{"compound": "Mg₃In₂Si₃O₁₂", "space_group": "Ia3̄d", "method": "r2SCAN", "magnetic moment [μB/atom]": 0.0}
{"compound": "Ir-Cu compound IrCu", "space_group": "P6₃/mmc", "method": "r2SCAN", "remark": "the magnetic order is undecided", "magnetic moment [μB/atom]": 0.1}
{"compound": "MgAl2O4", "space_group": "Pmma", "method": "r2SCAN", "magnetic moment [μB/atom]": 0.0}
{"compound": "Ac2Th", "space_group": "I4/mmm", "method": "r²SCAN+rVV10", "magnetic moment [μB/atom]": 0.0}
{"compound": "LiMg₁₂Ni₄TcO₁₈", "space_group": "P4/nmm", "method": "r²SCAN+U", "remark": "the magnetic order is undecided", "magnetic moment [μB/atom]": 0.0}
{"compound": "barium vanadium oxide BaV₈O₂₁", "space_group": "P1̄", "method": "r2SCAN", "magnetic moment [μB/atom]": 0.0}
{"compound": "Fe-Co-Pd compound FeCoPd", "space_group": "P4mm", "method": "r2SCAN", "magnetic moment [μB/atom]": 1.7}
{"compound": "Ba3As2S6", "space_group": "R3c", "method": "optB86b-vdW", "magnetic moment [μB/atom]": 0.0}
{"compound": "scandium molybdenum nitride Sc₂Mo₃N₆", "space_group": "P6₃/mcm", "method": "r2SCAN", "magnetic moment [μB/atom]": 0.0}
{"compound": "molybdenum ruthenium silicide MoRuSi", "space_group": "Pnma", "method": "r2SCAN", "magnetic moment [μB/atom]": 0.0}
{"compound": "La7Ti8Sb9O48", "space_group": "P3", "method": "HSE06", "magnetic moment [μB/atom]": 0.0}
{"compound": "K2Zn2GaBi3", "space_group": "Cmcm", "method": "r²SCAN+rVV10", "magnetic moment [μB/atom]": 0.0}
{"compound": "lithium aluminum oxide Li₁₂Al₁₃O₂₆", "space_group": "P1", "method": "r2SCAN", "remark": "the magnetic order is undecided", "magnetic moment [μB/atom]": 0.0}
{"compound": "Zr-Mn-Zn compound ZrMnZn₄", "space_group": "F4̄3m", "method": "r2SCAN", "remark": "the magnetic order is undecided", "magnetic moment [μB/atom]": 0.2}
{"compound": "HfTa2MoRe4", "space_group": "I4/mmm", "method": "r2SCAN", "magnetic moment [μB/atom]": 0.0}
{"compound": "vanadium sulfide V₁₇S₃₂", "space_group": "P1̄", "method": "r2SCAN", "magnetic moment [μB/atom]": 0.4}
{"compound": "ordered ZnSe₀.₇₅S₀.₂₅", "space_group": "P4̄3m", "method": "HSE06", "magnetic moment [μB/atom]": 0.0}
{"compound": "Ta8InTe", "space_group": "I4mm", "method": "r²SCAN+rVV10", "magnetic moment [μB/atom]": 0.0}
{"compound": "iron gallium antimonide Fe₂GaSb", "space_group": "P6̄m2", "method": "r2SCAN", "magnetic moment [μB/atom]": 0.0}
{"compound": "ThMo6Te8", "space_group": "R-3", "method": "r2SCAN", "magnetic moment [μB/atom]": 0.0}
{"compound": "ordered HfGe₀.₅Si₁.₅", "space_group": "C2", "method": "r2SCAN", "magnetic moment [μB/atom]": 0.0}
{"compound": "Lu2UO6", "space_group": "P-3m1", "method": "r2SCAN", "magnetic moment [μB/atom]": 0.0}
{"compound": "lead zinc telluride PbZn₃₁Te₃₂", "space_group": "P4̄m2", "method": "r²SCAN+rVV10", "magnetic moment [μB/atom]": 0.0}
{"compound": "lead hafnium oxide PbHf₆O₁₃", "space_group": "P1̄", "method": "r2SCAN", "magnetic moment [μB/atom]": 0.0}